{"compound": "(11-20)-oriented Ba3As surface", "space_group": "R-3m", "system": "film 6.9 angstroms in thickness", "method": "MS-PBEl", "remark": "doubtful: it includes the strain energy of another functional's geometry", "surface energy [J/m²]": 0.38}